DFT results

## 4-atom zinc nucleus on the clean RuO₂(110) surface, lowest in energy among the flat-lying isomers
GGA-PBEsol results
remark: the slab's magnetism may be an artefact
shortest Zn-Zn distance within the cluster: 2.49 Å
shortest distance to a surface O atom: 1.87 Å
net Bader charge on the cluster: 2.43 e
net Hirshfeld spin moment on the cluster: 0.0 μB
adhesion energy against the free cluster frozen in this shape (positive if bound): 6.42 eV

## 5-atom zinc nucleus on the clean InP(110) surface, lowest in energy among the flat-lying isomers
r2SCAN+rVV10 results
remark: the flat form isn't level
shortest Zn-Zn distance within the cluster: 2.34 Å
shortest distance to a surface P atom: 2.29 Å
net Bader charge on the cluster: 0.86 e
net Hirshfeld spin moment on the cluster: 0.0 μB
adhesion energy against the free cluster frozen in this shape (positive if bound): 5.28 eV

## adsorbed Zn cluster of size n = 5 on an isolated MoS₂ monolayer with a 1/16 fraction of S vacancies in its top S plane, lowest in energy among the flat-lying isomers
r2SCAN+rVV10 results
remark: the flat form isn't level
shortest Zn-Zn distance within the cluster: 2.36 Å
shortest distance to a surface S atom: 2.52 Å
net Bader charge on the cluster: 1.26 e
net Hirshfeld spin moment on the cluster: 0.5 μB
adhesion energy against the free cluster frozen in this shape (positive if bound): 3.81 eV